compound  space group  case  method  V/N [Å³ per atom]
Ca<sub>4</sub>AgSnN<sub>2</sub>  Amm2  +1.2% uniaxial strain along [001]  r2SCAN meta-GGA  21.5